First-principles data

HSE06 ΔSCF on r2SCAN geometries gives a Zn atom (with a share of the trapped electrons; neighbours O at 1.95 and 1.96 Å; nearest metal In at 2.72 Å; 1.53 Å from the defect) at an O vacancy with one H 3.5 Å away (charge -1; as H on metal; the missing O was bonded to 1 In and 3 Zn; the metals nearest to the vacant site are Zn at 1.5 Å, Zn at 2.0 Å, Zn at 2.1 Å, In at 2.1 Å and In at 3.5 Å) in amorphous In-Zn-O with In:Zn = 1:3 (remark: not checked against measurements; a learned potential made the glass; it may ionize in a larger cell; metals trap two of the electrons, and in HSE06 such forms are almost never as stable as charge +1; without the cell's charged background, about 0.2 eV higher per unit of positive charge) a Zn 2p BE shift vs. mean Zn BE of the defect-free film of 0.23 eV.